Compound	Space group	Functional	VB spin splitting [meV]	Spin splitting Δ_CB [meV]
BaSrAsBr	R3m	r²SCAN + spin-orbit coupling	0.00	0.00